First-principles data

When an O atom (bonded to 1 In, 1 Ga and 1 Zn; 2.96 Å from the defect) at an O vacancy holding two H (charge 0; as two H on metals; the missing O was bonded to 2 In, 1 Ga and 1 Zn; nearest metals Ga at 1.7 Å, Zn at 2.1 Å, In at 2.5 Å, In at 2.8 Å and Ga at 2.9 Å) in amorphous InGaZnO4 of low density (5.53 g/cm³) is calculated with HSE06 on r2SCAN geometries (remark: such values missed their lab check; a learned potential made the glass), the quadrupole coupling C_Q of ¹⁷O is 5.95 MHz.